Calculated properties

Calculations on Pd2Cr3V3 [R32, rhombohedral] with r²SCAN (remark: doubtful) yield a formation energy referenced to the Pm-3n phases of V3Pd and Cr3Pd of -187.0 meV per atom, a polycrystalline Poisson's ratio ν (Hill average) of 0.237, an isotropic aggregate V_P of 5.632 km/s, a S-wave velocity of the polycrystalline material of 3.305 km/s and a Debye temperature derived from elastic moduli of 453.2 K.